formula; space group; theory; mean atomic volume [Å³ per atom]
CrNaO4Rb; Cc; r²SCAN; 18.5
Fe2OsO6; P-31m; r²SCAN; 10.1
KLa2S5V; I4/mcm; PBE; 24.6
B4Mo3Ni2V; Amm2; r²SCAN; 10.0